{"compound": "unsupported (101) nanosheet comprising 8 cationic layers of orthorhombic Pca21-HfO2", "system": "polar axis c, 1×2 cell, with 1 × (OH⁻ added on the positive face and H⁺ added on the negative face) per 73 Å² cell", "method": "one-shot HSE06 on r²SCAN+rVV10 orbitals and geometries", "remark": "not checked against measurements; includes the effect of the field from its faces' net charge", "excess energy per surface area (mean of both faces, relative to the crystal and free H2O at 0 K) [J/m²]": 1.538, "energy relative to the bulk monoclinic (P21/c) phase and free H2O at 0 K [meV per cation]": 508.5, "energy change from the bare film (per pair of charges put on the faces, taking up H2O, negative if favorable) [eV]": -3.574}
{"compound": "unsupported (100) nanosheet comprising 6 cationic layers of orthorhombic Pca21-Hf0.5Zr0.5O2", "system": "polar axis c, Hf and Zr in alternate planes, in-plane lattice relaxed, with areas as cut, bare, faces named by its polarization as cut", "method": "HSE06 on r²SCAN+rVV10 geometries", "remark": "not checked against measurements; the film left that phase as it relaxed, and what it became depends on the search", "excess energy per surface area (mean of both faces, relative to the crystal) [J/m²]": 1.027, "energy relative to the bulk monoclinic (P21/c) phase [meV per cation]": 338.9, "vacuum level at the polarization's positive face minus that at its negative face [eV]": -0.01}
{"compound": "unsupported (111) nanosheet comprising 5 cationic layers of orthorhombic Pca21-ZrO2", "system": "polar axis c, 1×2 cell, with 3 × (OH⁻ added on the positive face and H⁺ added on the negative face) per 92 Å² cell", "method": "LDA on r²SCAN+rVV10 geometries", "remark": "not checked against measurements; includes the effect of the field from its faces' net charge", "excess energy per surface area (mean of both faces, relative to the crystal and free H2O at 0 K) [J/m²]": 0.957, "energy relative to the bulk monoclinic (P21/c) phase and free H2O at 0 K [meV per cation]": 313.5, "energy change from the bare film (per pair of charges put on the faces, taking up H2O, negative if favorable) [eV]": -2.195}